Computed values

1. rocksalt BaO: r2SCAN meta-GGA a 5.544 Å, crystal density 5.977 g/cc, average nearest-neighbor distance 2.772 Å, minimum first-shell coordination distance d_min of Ba 2.772 Å, longest Ba bond length in the first coordination shell 2.772 Å [measured: a = 5.534 Å (cubic), density 6.09 g/cm³ (halite, calculated from molar volume)]